Task: estimate the PBE0 result for Ca4Zr3Ta2F30 (C2/m, No. 12).
Answer: calculated band gap Eg 8.37 eV

Task: estimate the DFT (r2SCAN) result for Ba2Cr(BO3)2 (C2/m, No. 12).
Answer: calculated band gap Eg 2.99 eV

Task: estimate the hybrid DFT (HSE06) result for arsenic trisulfide (Cm, No. 8).
Answer: calculated band gap Eg 2.14 eV
Measurements on As2S3 (amorphous) find an optical gap of 2.32 eV (300 K, liquid quenched).

Q: What does hybrid DFT (HSE06) give for CaLa2S4 (I-42d)?
A: The calculated band gap Eg is 3.06 eV.
As measured, CaLa2S4 (Th3P4 type, I-43d) has a band gap of 2.7 eV (powder).

Task: estimate the GW (G0W0 from HSE06) result for Cs3V2O5F4 (P1, No. 1) (start: HSE06).
Answer: calculated band gap Eg 6.02 eV

Task: estimate the DFT (r2SCAN) result for Ba2MgTeO6 (Fm-3m).
Answer: calculated band gap Eg 2.91 eV

Task: estimate the hybrid DFT (HSE06) result for Rb2CuVS4 (Fddd).
Answer: calculated band gap Eg 1.92 eV

Q: What does HSEsol give for KLiCd3S4 (R3m)?
A: The calculated band gap Eg is 2.25 eV.